Computed values

rhombohedral Ta3WMo3 (space group R3m, rhombohedral), neutral tantalum vacancy (site 3 of 3), 28-atom cell, from the pure elements by PET-OMAD-S (machine-learned potential) -> defect formation energy 4.4 eV